At the DFT (LDA) level, Si5GeSn4 (R3m) shows a density of electronic states g(E) within roughly 0.2 eV on either side of the Fermi level of 0.027 states/eV per atom. At the DFT (r2SCAN) level, tetragonal SrFe2Se4 (I4/m, tetragonal) (biaxially strained by +1.6% in the (001) plane) (remark: doubtful) shows an atomic volume of 25.3 A^3/atom. According to optPBE-vdW, NiAu2Sn4 (R-3m) (on the lattice of PdAu2Sn4) has a density of electronic states g(E) within roughly 0.2 eV on either side of the Fermi level of 0.474 states/eV per atom. At the DFT (LDA) level, rhombohedral Se7O6F30 (R-3, rhombohedral) (remark: doubtful: it includes the strain energy of another functional's geometry) shows a ΔH_f of -1.59 eV atom⁻¹. According to MACE-MPA-0 (machine-learned potential), orthorhombic LiCa5Hg5Sn (Imm2, orthorhombic) (remark: without LO-TO splitting) has a top zone-centre optical mode of 204 cm^-1. According to vdW-DF-C09, rhombohedral ordered Sn0.6Si0.4 (R-3m, rhombohedral) has a density of electronic states g(E) within roughly 0.2 eV on either side of the Fermi level of 0.052 states/eV per atom. According to PBEsol+SOC, monoclinic Cu4CoSi2S7 (C2, monoclinic) (remark: not the ground state) has a highest spin magnetic moment among all atomic sites of 2.120 μB and a maximum absolute local orbital moment of 0.176 μB. At the r²SCAN-L level, rhombohedral InSc2Al4N7 (R3m, rhombohedral) shows a calculated band gap of 1.74 eV. At the DFT (r2SCAN) level, trigonal K2CuCoH6 (P-3m1, trigonal) (remark: doubtful) shows a hole conductivity effective mass (directional harmonic mean) of 1.912 m_0. According to DFT (r2SCAN), monoclinic ordered Zr0.75Ti0.25CoGe (Pm, monoclinic) (under uniaxial strain of +2.4% in the [100] direction) has a unit-cell parameter a of 6.626 Å, a lattice constant b of 3.870 Å, a c-axis length of 7.065 Å, a density of 7.770 g/cm³, an avg. NN distance r_NN of 2.475 Å and a minimum first-shell coordination distance d_min of Zr of 2.677 Å. At the revTPSS level, LuNiZn4 (F-43m) (on the lattice of LuRuZn4) shows a density of electronic states g(E) within roughly 0.2 eV on either side of the Fermi level of 0.602 states/eV per atom. According to DFT (PBEsol), Rb2PbSe2O8 (R-3m) has a ΔH_f of -1.27 eV atom⁻¹. At the HSE06@PBE level, SnSi2O6 (C222) (+1.2% biaxial strain in the (001) plane) shows a calculated band gap of 5.22 eV. At the DFT (PBEsol) level, Au2GeSe3 (Cmc21) shows a conduction-band effective mass of 0.27 m_0. At the DFT (PBEsol) level, monoclinic HgPbZn2S3Se (Cm, monoclinic) (remark: without LO-TO splitting) shows a top zone-centre optical mode of 315 cm^-1. At the optB86b-vdW level, MgBeZn2S4 (I-42m) (remark: doubtful: it includes the strain energy of another functional's geometry) shows a ΔH_f of -1.14 eV atom⁻¹. According to DFT (PBEsol), monoclinic NiPd2CuSn4 (C2/m, monoclinic) has an elastic Debye temperature θ_D of 255.9 K. According to SevenNet-l3i5 (machine-learned potential), tetragonal Ca2Ir4ZnSi3 (P-4m2, tetragonal) has a ΔH_f of -0.80 eV atom⁻¹. According to v2-sregTM, α-Ta2C (P-3m1) (-1.5% biaxial strain in the (10-10) plane) (remark: doubtful) has a Fermi velocity averaged over the Fermi surface of 4.237 10⁵ m/s. At the DFT (PBEsol) level, monoclinic MnFe2Ni8 (C2/m, monoclinic) shows a minimum first-shell coordination distance d_min of Fe of 2.433 Å and a longest Fe–X distance (X = first-shell neighbor) of 2.545 Å. At the DFT (r2SCAN) level, PdCu4Ag2In2 (C2/m) shows a density of electronic states g(E) within roughly 0.2 eV on either side of the Fermi level of 0.319 states/eV per atom. At the DFT (PBEsol) level, rhombohedral Ga4Al3As7 (R3, rhombohedral) shows a conduction-band effective mass of 0.06 m_0. According to r²SCAN+D3(BJ), orthorhombic C8O4Te2 (Pnnm, orthorhombic) has an atomic volume of 16.1 A^3/atom. At the r²SCAN+D3(BJ) level, tetragonal PbO2 (I4_1/amd, tetragonal) (remark: doubtful: it includes the strain energy of another functional's geometry) shows an energy relative to the rutile phase of 89.49 meV/atom.